Formula, Space group, Case, Functional, Result
La3S4, R-3m, -, rVV10, elastic constant C33 41.60 GPa; elastic constant C44 5.36 GPa; Poisson's ratio (Hill average) 0.348
Ti2SiAsTe2, P-4m2, -, r2SCAN+D3(BJ), elastic constant C33 50.54 GPa; elastic constant C44 22.21 GPa; Poisson's ratio (Hill average) 0.215
ZnNiCo2Sc4, R-3m, -, HSE06, elastic constant C33 195.5 GPa; elastic constant C44 50.18 GPa; Poisson's ratio (Hill average) 0.295; longitudinal speed of sound in a polycrystal 5.777 km/s; transverse speed of sound in a polycrystal 3.115 km/s; elastic Debye temperature 411.2 K
TeBiCl, P3m1, -, r2SCAN+D3(BJ), elastic constant C33 24.49 GPa; elastic constant C44 10.02 GPa; Poisson's ratio (Hill average) 0.262
Hf2Se, P6_3/mmc, -, r2SCAN, elastic constant C33 272.5 GPa; elastic constant C44 97.83 GPa; Poisson's ratio (Hill average) 0.251; longitudinal speed of sound in a polycrystal 4.394 km/s; transverse speed of sound in a polycrystal 2.534 km/s; elastic Debye temperature 304.2 K
GaLaB2O6, R-3, lattice parameters set to YGaB2O6 values, PBEsol, elastic constant C33 205.2 GPa; elastic constant C44 54.01 GPa; Poisson's ratio (Hill average) 0.384; longitudinal speed of sound in a polycrystal 7.264 km/s; transverse speed of sound in a polycrystal 3.153 km/s; elastic Debye temperature 490.6 K